r2SCAN predicts that orthorhombic Mg2Sc2Zr6C3N7 [#65] has a G-modulus of 173 GPa and an E of 413 GPa.
r2SCAN gives trigonal Al35VN36 [#156] a G-modulus of 128 GPa and an E of 320 GPa.